Calculated properties

ThCr2Si2-type BaPd2As2 (space group I4/mmm), (100) surface, 6.8 Å film
functional: PBE
E$_{surf}$: 0.7 J/m2

rhombohedral Al$_2$O$_3$(11-20) (space group R-3, rhombohedral), 7.2 Å thick film
functional: SevenNet-0+D3(BJ) (machine-learned potential)
E$_{surf}$: 2.0 J/m2
experiment: Al2O3 (phase not stated): mean surface energy 0.905 J/m² (face)

TiWAl4 (space group Amm2), (010) surface, 7.7 Å film
functional: r2SCAN+SOC
remark: doubtful: it includes the strain energy of another functional's geometry
E$_{surf}$: 1.9 J/m2

monoclinic AlBN$_2$(010) (space group Cm, monoclinic), 8.2 Å thick film
functional: PBE
E$_{surf}$: 1.3 J/m2

rhombohedral Be$_2$Co$_4$GaGe(11-20) (space group R-3m, rhombohedral), 9.6 Å thick film
functional: PBEsol
E$_{surf}$: 2.4 J/m2

rhombohedral Mg$_2$S$_5$Zn$_3$(11-20) (space group R3m, rhombohedral), 5.8 Å thick film
functional: PBEsol
E$_{surf}$: 0.6 J/m2

trigonal CGe$_3$(11-20) (space group P3m1, trigonal), 9.0 Å thick film
functional: PBEsol
E$_{surf}$: 0.5 J/m2

L10 CoNi(110), 6.9 Å thick film
functional: MACE-MPA-0 (machine-learned potential)
E$_{surf}$: 2.4 J/m2

tetragonal Au$_2$Pd(001) (space group I4/mmm, tetragonal), 18.1 Å thick film
functional: EAM (force field)
E$_{surf}$: 1.1 J/m2

tetragonal CoMnScV(110) (space group P4mm, tetragonal), 8.3 Å thick film
functional: PBEsol
remark: doubtful
E$_{surf}$: 2.2 J/m2

Ca2PdCd (space group Amm2), (010) surface, 8.3 Å film
functional: PBE
E$_{surf}$: 0.6 J/m2

monoclinic AsBi$_4$ITe$_4$(010) (space group C2/m, monoclinic), 6.5 Å thick film
functional: PBE
E$_{surf}$: 0.3 J/m2

trigonal BiO$_6$SbSr(11-20) (space group P312, trigonal), 5.4 Å thick film
functional: PBEsol
E$_{surf}$: 1.0 J/m2

orthorhombic Al$_2$CuTi(100) (space group Pmn2$_1$, orthorhombic), 4.1 Å thick film
functional: PET-OMAD-S (machine-learned potential)
E$_{surf}$: 1.7 J/m2

orthorhombic CoGe$_2$Pd(100) (space group Pmn2$_1$, orthorhombic), 5.1 Å thick film
functional: r2SCAN
remark: doubtful: it includes the strain energy of another functional's geometry
E$_{surf}$: 1.5 J/m2

HfTiVN3 (space group Imm2), (010) surface, 8.7 Å film
functional: optB88-vdW
remark: doubtful: it includes the strain energy of another functional's geometry
E$_{surf}$: 1.6 J/m2